Simulation summary

With PBEsol, we obtain for Ba2CaRuSe6 (I4/m) a density of 5.556 g/cm³, a mean distance to the nearest neighbour of 2.688 Å, a lattice constant a of 6.707 Å, a lattice constant c of 11.82 Å and a mean distance from the Se site to its first shell of neighbours of 2.535 Å. With HSE06, we obtain for Co₃IrSb₄TeSe₃ (R3) a density of 8.949 g/cm³, a mean distance to the nearest neighbour of 2.492 Å, a lattice constant a of 8.643 Å, a lattice constant c of 10.50 Å, a mean distance from Ir to its 6 nearest neighbours of 2.582 Å and a mean distance from Co to its 6 nearest neighbours of 2.508 Å. Calculations on TaNbRh₂In (Cmcm) with r2SCAN yield a density of 11.67 g/cm³, a mean distance to the nearest neighbour of 2.709 Å, a lattice constant a of 4.489 Å, a lattice constant b of 16.79 Å, a lattice constant c of 4.489 Å and a mean distance from Ta to its 14 nearest neighbours of 2.959 Å. With r2SCAN, we obtain for K₂CaGeO₄ (I4̄) a density of 3.038 g/cm³, a mean distance to the nearest neighbour of 2.070 Å, a lattice constant a of 5.911 Å, a lattice constant c of 7.976 Å and a mean distance from the Ca site to its 4 nearest neighbours of 2.211 Å.